First-principles data

Compound	Space group	Method	Result
tetragonal PdNiBa₂H₅	I4mm	DFT (r2SCAN)	calculated band gap 0.00 eV
tetragonal ReCsCl₄	P4/mmm	rev-vdW-DF2	largest local moment 0.42 Bohr magnetons; Js 0.00 T; magnetic energy difference ΔE = E_other − EFM (lowest-energy other order) -12 meV per magnetic atom
tetragonal PtNbCs	P4/nmm	r2SCAN, from the optical spectrum	Drude plasma frequency 3.54 eV
hexagonal CuScSi	P6₃mc	anisotropic Eliashberg theory in PBEsol	superconducting critical temperature Tc (anisotropic Migdal–Eliashberg) 0.0 K